Calculated properties

GaAlS2Se (space group Cm), under uniaxial strain of +1.2% in the [010] direction by LDA => strain energy per atom 0.811 meV/atom, uniaxial stress (+ tensile, − compressive) 1.109 GPa
aluminum nitride (AlN) (space group R3m), under uniaxial strain of +1.6% in the [0001] direction by PBEsol+D3(BJ) => strain energy per atom 3.252 meV/atom, uniaxial stress (+ tensile, − compressive) 6.312 GPa
rutile MgF2 (space group P42/mnm), +4.5% shear strain between [001] and [110] by GGA-PBEsol => strain energy per atom 3.667 meV/atom, stress in shear 2.389 GPa
GaAlN2 (space group Cm), +2.25% uniaxial strain along [100], other dimensions held by GGA-PBEsol => strain energy per atom 5.854 meV/atom, uniaxial stress (+ tensile, − compressive) 7.539 GPa
Cd3HgSb4As4 (space group R3m), (0001)-plane biaxial strain: +1.5% by GGA-PBEsol (remark: doubtful) => strain energy per atom 2.998 meV/atom
InAl3PAs3 (space group Pmm2), under uniaxial strain of -1% in the [010] direction by r²SCAN => strain energy per atom 0.828 meV/atom, uniaxial stress (+ tensile, − compressive) -1.133 GPa
palladium (Pd), (111)-plane biaxial strain: -0.75% by PET-MAD-S 1.6 (machine-learned potential) => strain energy per atom 1.416 meV/atom, average in-plane stress (tensile positive) -2.113 GPa
BeGeN2 (space group I-42d), +2.4% biaxial strain in the (001) plane by PET-OMat-S (machine-learned potential) => strain energy per atom 11.03 meV/atom, average in-plane stress (tensile positive) 7.612 GPa